Simulation summary

monoclinic OsAsP [P2/m] by evGW0 from r2SCAN → evGW0 direct band gap 1.32 eV